Calculated properties

compound	space group	case	method	remark	result
(1 1 1) cubic Au3Cd surface	Pm-3m, cubic	4.9 Å thick film	PBE	doubtful	electronic DOS in a window of about ±0.2 eV centered on the Fermi energy 0.535 states/eV per atom
orthorhombic Hf3Zr3Al2N2	Amm2, orthorhombic	gallium replacing aluminum (Ga_Al) (site 1 of 2), 16.7% Ga-doped	PBEsol	-	lattice parameter a 8.850 Å; unit cell dimension b 3.313 Å; unit cell dimension c 11.36 Å; ⟨d_NN⟩ (dopant site, 8-fold coordination) 2.848 Å; atomic volume change ΔΩ/Ω_0 -0.350 %